DFT results

HSE predicts that BeSi3B21P3 (space group Pm) has a theoretical minimum direct band gap of 2.35 eV.

r²SCAN gives MgB<sub>2</sub>C (space group Amm2, orthorhombic) an atomic volume of 9 Å³/atom.

r²SCAN gives Mg<sub>2</sub>HgAs<sub>2</sub> (space group I4<sub>1</sub>/acd, tetragonal) a compression modulus of 52 GPa.

r²SCAN+U gives Ni5O8 (space group C2/m) a thermal-conductivity-weighted median phonon mean free path Λ<sub>50</sub> at 300 K (Boltzmann transport, r2SCAN with Hubbard U) of 130.9 nm and a 4-phonon to total scattering rate ratio τ<sub>4ph</sub>⁻¹/τ<sub>tot</sub>⁻¹ for heat-carrying modes (phonon BTE, r2SCAN+U, 300 K) of 2.6 %.

HSE gives Mg2Hg2Te3I2 (space group P-4m2) a theoretical minimum direct band gap of 0.92 eV.

r²SCAN predicts that NiSc<sub>5</sub>N<sub>4</sub> (space group P6<sub>3</sub>/mmc, hexagonal) (remark: the magnetic order is undecided) has a magnetization M of 0.1 μB/atom.

r²SCAN+U predicts that CaMn4O5 (space group I-4) has a theoretical E<sub>g</sub> of 1.4 eV.

r²SCAN+rVV10 predicts that a Cs<sub>3</sub>H<sub>2</sub>I(11-21) slab (space group P-3m1, trigonal) has a surface energy σ of 0.2 J/m².

r²SCAN gives HoTm (space group P4/mmm, tetragonal) an atomic volume of 31 Å³/atom.

r²SCAN gives CaSi(BO3)2 (space group R-3) a compression modulus of 154 GPa.

HSE predicts that Zn<sub>3</sub>Ga<sub>4</sub>P<sub>6</sub> (space group C222, orthorhombic) has a magnetization M of 0.0 μB/atom.

r²SCAN gives half-Heusler MgCuSn a smallest eigenvalue of the plasma frequency tensor of 7.10 eV, a median-to-maximum ratio of the plasma frequencies along the three principal axes of 1, a solar absorption efficiency of a flat surface of 32 %, a visible light transmission (VLT) at 10 nm film thickness of 69 %, a plasmonic figure of merit −ε′/ε″ at 800 nm of 4.29 and a reflectance R at λ = 800 nm of 89 %.

r²SCAN gives K<sub>10</sub>Zn<sub>4</sub>Ge<sub>4</sub>Se<sub>3</sub>S<sub>14</sub> (space group I-4m2, tetragonal) (temperature: 300) a phonon thermal conductivity κ<sub>ph</sub> in the direction where it is highest, from the Boltzmann equation with r2SCAN at 300 K of 0.39 W/(m·K), a Tr(κ<sub>L</sub>)/3 of the isotopically pure material at 300 K (BTE, r2SCAN functional) of 0.38 W/(m·K), a proportion of heat-carrying phonon scattering due to four-phonon interactions in an r2SCAN BTE calculation at 300 K of 12.6 %, a phonon mean free path at 50% cumulative lattice thermal conductivity at 300 K (BTE, r2SCAN) of 12.4 nm, a BTE-calculated LTC along the a axis at 300 K using r2SCAN of 0.37 W/(m·K) and a component of the lattice thermal conductivity tensor along b at 300 K (DFT-r2SCAN, BTE) of 0.37 W/(m·K).

r²SCAN gives ZrTiRu<sub>2</sub>Rh<sub>2</sub>Al<sub>2</sub> (space group R-3m, rhombohedral) (remark: without scattering by electrons; metallic, and in good metals electrons carry most of the heat; the lattice part leaves out scattering by electrons, so may be too high) a BTE-calculated LTC along the a axis at 300 K using r2SCAN of 18.75 W/(m·K), a component of the lattice thermal conductivity tensor along b at 300 K (DFT-r2SCAN, BTE) of 18.75 W/(m·K), a r2SCAN BTE lattice thermal conductivity along c at 300 K of 18.92 W/(m·K), a Tr(κ<sub>L</sub>)/3 of the isotopically pure material at 300 K (BTE, r2SCAN functional) of 20.06 W/(m·K) and a phonon thermal conductivity κ<sub>ph</sub> in the direction where it is highest, from the Boltzmann equation with r2SCAN at 300 K of 18.92 W/(m·K).

HSE predicts that CsCl<sub>2</sub>F (space group Pnma, orthorhombic) has a theoretical E<sub>g</sub> of 4.5 eV.

r²SCAN predicts that LiPdTe<sub>2</sub> (space group R-3m, rhombohedral) has a formation energy of -0.5 eV/atom.